Calculated properties

GGA-PBEsol predicts that Ir$_{5}$InAl$_{4}$ (P4/mmm) (remark: without LO-TO splitting) has a highest zone-center phonon frequency of 439 cm⁻¹. r2SCAN-L predicts that CuSnS$_{3}$ (R$\bar{3}$) (uniaxial [0001] strain of -2.25%) has a density of states within about 0.2 eV of the Fermi level of 0.766 states/eV per atom. r²SCAN gives SrGeP$_{2}$ (I$\bar{4}$2d) a calculated smallest direct gap of 1.622 eV. MACE-MPA-0+D3(BJ) (machine-learned potential) gives titanium nitride bromide (R$\bar{3}$m) (-3% [11$\bar{2}$0] uniaxial strain, lateral dimensions fixed) a lowest optical phonon at the zone centre (negative if imaginary) of 66.65 cm⁻¹.